| crystal | space group | case | functional | remark | density of states within about 0.4 eV of the Fermi level [states/eV per atom] |
|---|---|---|---|---|---|
| NbTi3Si4 | Pmmm | - | DFT-PBEsol | - | 0.623 |
| NiCoSi<sub>4</sub> | R-3m, #166 | neutral native cobalt interstitial, 24-atom cell | RPBE | - | 0.216 |
| PdSi | P2<sub>1</sub>3, #198 | - | DFT-PBE | - | 0.384 |
| 2H-TaS<sub>2</sub> | P6<sub>3</sub>/mmc, #194 | neutral hydrogen in an interstitial position, 24-atom cell | rev-vdW-DF2 | - | 0.514 |
| AlCd<sub>2</sub>Pd | Pm, #6 | - | DFT-r2SCAN | - | 0.311 |
| LiLaSnP2 | Pmmm | - | DFT-r2SCAN | - | 0.301 |
| antifluorite Ir<sub>2</sub>P | - | gold-for-iridium substitution, 1 in 16 | DFT-PBE | - | 0.278 |
| Zr<sub>3</sub>CN | R3c, #161 | - | DFT (LDA) | - | 0.620 |
| Al<sub>4</sub>TaTi | Amm2, #38 | neutral vacant titanium site, 36-atom cell | DFT-PBEsol | - | 0.437 |
| TaWSe<sub>4</sub> | P-6m2, #187 | neutral vacant selenium site (next to 3 W), 24-atom cell | DFT (LDA) | doubtful | 0.446 |
| TiZrHfSe<sub>6</sub> | P3m1, #156 | bromine-for-selenium substitution (site 5 of 6), 16.7% Br | PBE+D3(BJ) | - | 0.347 |
| IrLaSi<sub>3</sub> | I4mm, #107 | - | DFT-r2SCAN | - | 0.296 |